Calculated properties

trigonal LiMnVF$_{6}$ (P321) by r2SCAN+U -> shear modulus G 36 GPa, modulus of elasticity 95 GPa
orthorhombic Sr$_{2}$Ti$_{3}$O$_{8}$ (Pmmn) by r2SCAN meta-GGA -> shear modulus G 74 GPa, modulus of elasticity 185 GPa
hexagonal Hf$_{9}$W$_{4}$S (P6$_{3}$/mmc) by r2SCAN meta-GGA -> shear modulus G 46 GPa, modulus of elasticity 125 GPa
hexagonal ScMnGe (P-62m) by r2SCAN meta-GGA -> shear modulus G 65 GPa, modulus of elasticity 159 GPa